{"formula": "Ca5 Mg1 S6(010)", "sg": "C2/m", "case": "5.9 Å thick layer", "xc": "r²SCAN", "electron affinity [eV]": 2.13}
{"formula": "C1 Hf6 N6 Zr1", "sg": "Cm", "case": "sulfur-on-nitrogen substitution (site 2 of 6), 1 in every 18 substituted", "xc": "PBEsol", "density of states within about 0.4 eV of the Fermi level [states/eV per atom]": 0.285}
{"formula": "Sc3 Se1 Te1(010)", "sg": "P21/m", "case": "5.8 Å thick layer", "xc": "PBEsol", "remark": "doubtful: the cell's symmetry or starting geometry may have kept it from a lower structure", "surface energy [J/m2]": 1.13}
{"formula": "Ag1 Ba1 Bi1(11-20)", "sg": "P-6m2", "case": "12.2 Å thick layer", "xc": "N12-SX", "remark": "doubtful: it includes the strain energy of another functional's geometry", "surface energy [J/m2]": 0.60}
{"formula": "Ga1 Mn3 Pt12", "sg": "P4/mmm", "xc": "r²SCAN", "remark": "doubtful", "net spin moment of the cell [μB]": 13.38}
{"formula": "Fe13 Ir3", "sg": "P4/mmm", "case": "neutral vacant iridium site (site 2 of 3), 32 atoms/cell", "xc": "r²SCAN", "density of states within about 0.4 eV of the Fermi level [states/eV per atom]": 0.606, "spin polarisation near the Fermi level [%]": -44.86, "net spin moment of the cell [μB]": 77.04, "largest spin moment on one atom [μB]": 3.076}
{"formula": "Ag1 Bi2 F8", "sg": "C2/m", "xc": "PBEsol", "volume [Å³/atom]": 13.6}
{"formula": "ordered ScTe0.5Se0.5", "sg": "R-3m", "case": "neutral native tellurium interstitial, vs. pure elements, 28 atoms/cell", "xc": "PBEsol", "formation energy [eV]": 3.80}
{"formula": "ZrTa2C3", "sg": "I4/mmm", "case": "(001) surface, 20.3 Å film", "xc": "PBEsol", "surface energy [J/m2]": 1.87}
{"formula": "Pd6 Si1 Zn1", "sg": "I4/mmm", "xc": "r2SCAN+rVV10", "remark": "doubtful: it includes the strain energy of another functional's geometry", "formation energy [eV/atom]": -0.41}
{"formula": "F8 Ni2 Pt1", "sg": "C2/m", "xc": "MACE-MPA-0 (machine-learned potential)", "remark": "not the ground state", "volume [Å³/atom]": 12.4}
{"formula": "Al5 Nb1 Ni1 Ru5", "sg": "I-4m2", "case": "neutral vacant ruthenium site (next to 6 Al, 2 Nb and 6 Ru), vs. pure elements, 24 atoms/cell", "xc": "PBEsol", "formation energy [eV]": 1.84}
{"formula": "CdGa2HfO6", "sg": "P-3m1", "case": "(11-20) surface, 5.1 Å film", "xc": "HSE06", "computed smallest direct gap [eV]": 3.675}
{"formula": "Hg1 S3 Zn2", "sg": "R3", "case": "neutral vacant mercury site (site 1 of 2), 24 atoms/cell", "xc": "HSE06", "remark": "doubtful: the run may have ended in a false, metastable or unconverged electronic or spin state", "computed widest gap near the Fermi level [eV]": 1.913}
{"formula": "Ir5 Mo2 Pt1", "sg": "Amm2", "case": "neutral vacant molybdenum site (site 1 of 2), vs. pure elements, 32 atoms/cell", "xc": "SCAN+rVV10", "remark": "doubtful: it includes the strain energy of another functional's geometry", "formation energy [eV]": 2.60}
{"formula": "ordered Mg0.5Zn0.5Sn2O3", "case": "neutral vacant tin site (site 1 of 4) in a sheet, vs. pure elements, 36 atoms/cell", "xc": "LDA", "remark": "doubtful: it includes the strain energy of another functional's geometry", "formation energy [eV]": 3.67}
{"formula": "Ge3Se2Te", "sg": "P3m1", "case": "S substituting for Se (site 2 of 2), 1 in 8", "xc": "rVV10", "substitution energy [eV]": -0.18}
{"formula": "Hf2 N2 O1(010)", "sg": "P21/m", "case": "6.8 Å thick layer", "xc": "HSE06", "computed smallest direct gap [eV]": 3.011}
{"formula": "HfLi4Hg", "sg": "C2/m", "xc": "PBEsol", "bulk modulus [GPa]": 32}
{"formula": "C2 Li1 Lu1 O6", "sg": "R-3", "case": "lead-on-lutetium substitution, 1 in every 4 substituted", "xc": "optB88-vdW", "net spin moment of the cell [μB]": 0.992, "largest spin moment on one atom [μB]": 0.189}
{"formula": "CrB4", "sg": "Pnnm", "case": "(001) surface, 8.5 Å film", "xc": "PBEsol", "surface energy [J/m2]": 3.53}
{"formula": "Cu1 Mg2 Ni1", "sg": "Fm-3m", "xc": "LDA (VWN)", "density of states within about 0.2 eV of the Fermi level [states/eV per atom]": 0.418, "mean Fermi velocity [10⁵ m/s]": 7.945}
{"formula": "Ca1 F1 H2 Rb1", "sg": "P4/mmm", "case": "barium-on-rubidium substitution, 1 in every 6 substituted", "xc": "HSE06", "remark": "doubtful", "net spin moment of the cell [μB]": 0.000, "largest spin moment on one atom [μB]": 0.000}
{"formula": "Br6 Cu1 Zr1", "sg": "C2", "xc": "r2SCAN+D3(BJ)", "lattice constant a [Å]": 6.649, "lattice constant b [Å]": 11.85, "lattice constant c [Å]": 6.456}